Simulation summary

| Formula | Symmetry | System | Functional | Elastic strain energy [meV/atom] | avg. in-plane stress (+ = tension) [GPa] |
|---|---|---|---|---|---|
| InGaO3 | R32 | +2% equibiaxial strain in (0001) | PET-MAD-S 1.6 (machine-learned potential) | 10.90 | 7.678 |